r²SCAN+rVV10 run on Bi3SbS6 in No. 11 finished: hole density of states mass = 2.9 m_e, effective density of valence states at 300 K = 1.2e+20 per cm³, distance to the next valence band = 0.03 eV